crystal; symmetry; case; functional; remark; result
Hf₂Zr₃Ga; P-6m2; -; PET-OMat-S (machine-learned potential); without LO-TO splitting; highest-frequency Γ mode without LO–TO splitting 206 cm^-1
AcN; P6₃mc; +1.5% biaxial strain in the (0001) plane, other dimensions held; r2SCAN meta-GGA; -; "nearest-neighbor distance averaged over all atoms 2.565 Å; shortest N nearest-neighbour distance 2.565 Å; longest N–neighbour distance in the first coordination sphere 2.576 Å"